Calculated properties

Compound & Symmetry & Case & Method & Remark & Polycrystalline transverse sound velocity [km/s] & θ_D^el [K] & experimental value \\
\hline
Sc₄SiPS₂ & #67 & - & PET-OMat-S (machine-learned potential) & - & 4.221 & 524.3 & - \\
Fe13CoIr2 & P4/mmm & - & GGA-PBEsol & - & 3.040 & 446.7 & - \\
Pd₆NiBi & #123 & - & GGA-PBEsol & - & 1.833 & 248.9 & - \\
Zn₂SbFe₃O₈ & #166 & - & GGA-PBEsol & - & 3.090 & 463.4 & - \\
Ta₄VFe₅ & #123 & - & GGA-PBEsol & - & 2.328 & 328.6 & - \\
Sr₂Ag₂MnO₂Se₂ & #139 & - & GGA-PBEsol & - & 2.331 & 296.9 & - \\
RbAg₂AuS₂ & #12 & ordering with C2/m symmetry, 33% of pairs unlike & MACE-MPA-0 (machine-learned potential) & - & 0.897 & 95.57 & - \\
Y₂CoPt & #123 & keeping the Y₂CoNi lattice & HSE & - & 2.399 & 291.8 & - \\
Hf₃W & #71 & - & r²SCAN & - & 2.034 & 247.3 & - \\
BeZnSnGeP₄ & #39 & - & PET-MAD-S 1.6 (machine-learned potential) & - & 3.409 & 413.9 & - \\
AuCu3-type uranium trialuminide & - & - & r²SCAN & - & 3.300 & 401.4 & Debye temperature 378 K (calorimetric, compacted powder, from low-temperature T^3 term, adiabatic calorimetry) \\
V2CrMo & P4/mmm & on the lattice of V2CrMn & GGA-PBEsol & - & 3.538 & 523.0 & - \\
GaB₂NP₂ & #156 & - & r²SCAN & - & 5.990 & 863.2 & - \\
NbWIrCu & #25 & - & GGA-PBEsol & - & 2.344 & 321.4 & - \\
Cu₂MnSiS₃Se & #8 & - & r²SCAN & - & 2.621 & 327.7 & - \\
Al₅Sb₃Se₃ & #25 & - & GGA-PBEsol & - & 2.146 & 234.0 & - \\
MoMnGaC & #164 & - & r²SCAN & - & 3.546 & 508.8 & - \\
CrS & P63/mmc & - & GGA-PBEsol & not the ground state & 3.830 & 528.9 & - \\
MnPdP & #189 & - & r²SCAN & not the ground state & 2.301 & 315.4 & - \\
ZrAuIn & P-42m & - & PET-OMAD-S (machine-learned potential) & - & 1.706 & 202.1 & - \\
tantalum digermanide (TaGe₂) & #129 & - & GGA-PBEsol & - & 3.114 & 402.1 & - \\
Gd₆Cu₂ZnAg₃ & #107 & - & GGA-PBEsol & - & 1.705 & 202.2 & - \\
Sr₂AgO₂I & #166 & - & SOGGA & - & 1.895 & 219.6 & - \\
Mg₄CoCu₃ & #123 & - & r²SCAN & - & 3.076 & 412.1 & - \\
Sc2FeZn4Ge2 & I4/mmm & on the lattice of Sc2FeAl4Ge2 & GGA-PBEsol & - & 2.621 & 340.9 & - \\
TiFeN & #129 & - & GGA-PBEsol & - & 4.728 & 722.8 & - \\
Hf₂NbMn₃ & #166 & - & r²SCAN & - & 2.598 & 339.6 & - \\
MgCd₂Zn₂O₅ & #1 & - & GGA-PBEsol & doubtful: it relaxed to a cell whose proportions differ from the given one's by over 8% & 2.266 & 320.9 & - \\
LaGdNi₄Ga₂ & #187 & - & r²SCAN & - & 2.128 & 274.0 & - \\
Ir₂CoAl₄ & #123 & keeping the Cu₂CoAl₄ lattice & r²SCAN & - & 2.851 & 399.5 & - \\
MgCdZnSe2S & P1 & P1 order with 56% unlike pairs & SevenNet-l3i5 (machine-learned potential) & - & 1.983 & 225.6 & - \\
TaIr & #63 & - & HSE03 & - & 2.478 & 325.4 & - \\